First-principles data

The etch step (*Si)(*SiH)2SiH + F2(g) → (*Si)(*SiH)SiHF + *SiHF (F2 breaking the Si-Si chain bond) on H-terminated Si(110) (one H per surface Si atom) (1.25 nm² slab model) was studied in r2SCAN+rVV10 (remark: this method missed its lab check on barriers; a lower path may exist; for an etchant aimed at that atom, though a free one may go elsewhere; no saddle was found), where its activation barrier (from the start of the path) equals 0.00 eV.
The reaction O-H* + Ti(NMe2)4 → O-Ti(NMe2)3* + HNMe2 (first ligand exchange) on (001) surface of monoclinic ZrO$_{2}$, hydroxylated with 7.5 bridging OH per nm² (lateral cell size 1.07 nm²) was studied in r2SCAN+rVV10 (remark: crowded by its periodic images), where its zero-point correction to the adsorption energy before reaction equals 0.02 eV.
Within DFT (r2SCAN), an O atom (bonded to 2 In and 2 Ga; 3.41 Å from the defect) at interstitial H (charge +1; as a hydroxyl; nearest metals Ga at 2.5 Å, In at 2.6 Å, Ga at 2.6 Å, In at 2.7 Å and In at 2.9 Å) in amorphous oxide of In and Ga in the atomic ratio 1:2 (remark: such values missed their lab check; a learned potential made the glass) is found to have a quadrupole coupling C_Q of ¹⁷O of 1.17 MHz and a field-gradient asymmetry η of 0.68.
Within r2SCAN+rVV10, the etch step ClF3(g) → ClF (near the surface, with no covalent bond to it) + 2 F (each on 1 Ru) (ClF3 breaking its Cl-F bond) on clean (110) surface of RuO$_{2}$ (A = 1.18 nm² per surface cell) (remark: not checked against measurements; r2SCAN+rVV10's magnetism here may be an artefact) is found to have a reaction energy (from the separated reactants to the product) of -4.69 eV.